r2SCAN+U+rVV10 run on tetragonal MoGaO4 in No. 109, (1 0 0)-oriented surface finished: IP = 6.1 eV
HSE06 run on Cu2MgSnTe4 in I-42m finished: net magnetization = 0.0 μB/atom